DFT results

transition-state theory on r²SCAN+rVV10 (no better than guessing on published processes) gives the initial uptake of dicarbonyl(cyclopentadienyl)(ethyl)ruthenium with no inhibitor on clean Ru(0001) vs. β-Si3N4(0001) (6.0 OH/nm², 6.0 NH/nm²) (precursor at 10 Pa) (remark: this method missed its lab check on sticking probabilities; first steps on ideal surfaces, not a film's selectivity; the slab has a lower form; this approach missed its lab check on selectivity; uptake on Ru(0001) may be too high) a log10 of the uptake rate on Ru(0001) over that on hydroxylated Si3N4 (150 °C) of 12.9, a log10 of the uptake rate on Ru(0001) over that on hydroxylated Si3N4 (250 °C) of 11.4 and a log10 of the uptake rate on Ru(0001) over that on hydroxylated Si3N4 (350 °C) of 10.4.